Calculated properties

rVV10 predicts that a 2D sheet of MoSeTe (space group P3m1) (1 monolayer) (remark: doubtful) has a valence band maximum below the vacuum level of 5.62 eV. GGA-PBE predicts that the (001) surface of GeSiO4 (space group P-421m) (5.6 Å film) has a valence band maximum below the vacuum level of 8.01 eV. GGA-PBEsol predicts that the (001) surface of rock-salt YN (space group Fm-3m) (4.9 Å film) has a valence band maximum below the vacuum level of 2.95 eV. r²SCAN+D4 predicts that a neutral S vacancy (next to 3 In) in a sheet of InGaS2 (36-atom cell) (remark: doubtful) has a valence band maximum below the vacuum level of 6.08 eV. rev-vdW-DF2 predicts that a film, in (110) orientation, of SnPbS₂ (parent-cubic {100} orientation, thickness of about 12 Å, with replacement of the outermost lead by magnesium) has a valence band maximum below the vacuum level of 4.44 eV. LDA predicts that Si substituting for C in a sheet of C (under +3.2% of biaxial strain in its plane, 1 in 32) has a valence band maximum below the vacuum level of 4.72 eV. HSE06 gives the (100) surface of α-cristobalite SiO₂ (space group P4₁2₁2) (film thickness 5.0 Å) a valence band maximum below the vacuum level of 9.91 eV. In the lab, SiO2 (amorphous) shows an ionisation energy of 9.4 eV. GGA-PBEsol predicts that a 2D sheet of WMoO₆ (space group Pmc2₁) (1 monolayer) (remark: doubtful) has a valence band maximum below the vacuum level of 8.82 eV. HSE06@PBE predicts that a 2D sheet of Bi₂Sb₂Se₃Te₃ (space group Cm) (2 layers thick) (remark: doubtful) has a valence band maximum below the vacuum level of 5.59 eV. GGA-PBEsol gives the (11-20) surface of Al2PAs (space group R3m) (7.9 Å film) a valence band maximum below the vacuum level of 5.55 eV. GGA-PBE predicts that the (010) surface of FeNiB₂ (space group P2₁/m) (film thickness 7.5 Å) (remark: doubtful) has a valence band maximum below the vacuum level of 5.09 eV. LDA predicts that the (112̄0) surface of 15R-ZnS (film thickness 7.6 Å) has a valence band maximum below the vacuum level of 6.19 eV. Measurements on ZnS (phase not stated) find an ionisation energy of 7.6 eV. GGA-PBEsol predicts that a film, in (112̄0) orientation, of B₂NP (roughly 7 angstroms thick, using the ordered phase's crystallographic axes, outermost phosphorus atoms replaced by arsenic) has a valence band maximum below the vacuum level of 4.85 eV. GGA-PBE gives the (112̄0) surface of Ga₂PSb (space group P3m1) (film thickness 6.1 Å) a valence band maximum below the vacuum level of 4.88 eV. GGA-PBE gives the (112̄0) surface of Ga₃AlAs₂Sb₂ (space group P3m1) (film thickness 6.3 Å) a valence band maximum below the vacuum level of 5.02 eV. GGA-PBE gives the (100) surface of MgHg₄Te₅ (space group I4̄m2) (film thickness 4.6 Å) a valence band maximum below the vacuum level of 5.19 eV. PBEsol+D3 predicts that a 2D sheet of Sb₆SSe₄Te₄ (remark: doubtful) has a valence band maximum below the vacuum level of 5.26 eV. GGA-PBE gives the (100) surface of rutile GeO₂ (film thickness 9.0 Å) a valence band maximum below the vacuum level of 8.38 eV. revPBE predicts that the (112̄0) surface of GaAlSb₂ (space group R3m) (film thickness 4.4 Å) has a valence band maximum below the vacuum level of 4.72 eV. r²SCAN+D4 predicts that the (110) surface of BeTe (space group F4̄3m) (film thickness 9.9 Å) has a valence band maximum below the vacuum level of 5.52 eV. r²SCAN predicts that the (11-20) surface of CuPt-ordered Ga2PAs (space group R3m) (5.9 Å film) has a valence band maximum below the vacuum level of 5.44 eV. WC gives the (112̄0) surface of wurtzite GaN (space group P6₃mc) (film thickness 4.8 Å) a valence band maximum below the vacuum level of 5.57 eV. As measured, GaN (P63mc) has an ionisation energy of 7.5 eV (p-type; sum of electron affinity and band gap). r²SCAN predicts that the (112̄0) surface of GaAl₂As₂P (space group P3m1) (film thickness 7.9 Å) has a valence band maximum below the vacuum level of 5.61 eV. GGA-PBE gives the (010) surface of InGaN₂ (space group Pmc2₁) (film thickness 11.7 Å) a valence band maximum below the vacuum level of 4.91 eV. rev-vdW-DF2 predicts that the (112̄0) surface of PdTeSe (space group P3m1) (film thickness 3.9 Å) has a valence band maximum below the vacuum level of 4.62 eV. AM05 gives substitutional Zn on the Mg site in a sheet of MgI₂ (1 of 12 replaced) a valence band maximum below the vacuum level of 6.38 eV. GGA-PBE predicts that the (100) surface of Si₅C₃Ge₂ (space group C2) (film thickness 15.3 Å) (remark: doubtful: the cells may differ in a second way, such as a distortion that only some of them made, so their differences needn't come from the stated change) has a valence band maximum below the vacuum level of 4.67 eV. optB88-vdW predicts that a 2D sheet of molybdite (MoO₃) (2 layers thick) has a valence band maximum below the vacuum level of 8.75 eV. Measurements on MoO3 (Pnma) find an ionisation energy of 9.5 eV. HSE06@PBE gives a sheet of 2H-SnS2 (space group P-3m1) (4 layers) a valence band maximum below the vacuum level of 7.17 eV. When SnS2 (P-3m1) is measured, the ionisation energy is 6.44 eV (single crystal, 300 K, slight surface contamination, possible band bending, XPS). GGA-PBEsol gives the (010) surface of HfZrO₄ (space group P2₁/m) (film thickness 5.4 Å) a valence band maximum below the vacuum level of 5.83 eV. LDA predicts that the (112̄0) surface of BAlAsBi (space group R3m) (film thickness 3.9 Å) has a valence band maximum below the vacuum level of 5.19 eV. HSE03 gives the (010) surface of SnO₂ (space group Pbca) (film thickness 9.7 Å) a valence band maximum below the vacuum level of 9.20 eV. When SnO2 (P42/mnm) is measured, the ionisation energy is 7.9 eV.